Simulation summary

| Formula | System | Theory | Remark | Result |
|---|---|---|---|---|
| Ge(100)-(2×1) slab, one OH plus one H per dimer, every OH on the same row side, after F substitution of 3.1 OH per square nanometre | periodic surface cell, 1.28 nm² in area | r2SCAN+rVV10 | from a provisional projection | pre-modification mean ICOHP of the Ge-Ge back bonds that survive, at surface Ge that becomes bonded to 1 added F -5.08 eV; post-modification mean ICOHP of surviving Ge-Ge back bonds at surface Ge bonded to 1 added F -5.14 eV |
| asymmetric-dimer Si$_{0.5}$Ge$_{0.5}$(100)-p(2×2) dosed from the pristine state to 0.8 adsorbed HF per nm² | periodic surface cell, 1.23 nm² in area | r2SCAN+rVV10 | from a provisional projection; one random arrangement of the alloy | initial mean ICOHP of intact Si–Ge backbonds, surface Si later bonded to 1 added F -5.56 eV; average Si-Ge back-bond ICOHP after surface modification (unbroken bonds, surface Si with 1 added F) -5.36 eV |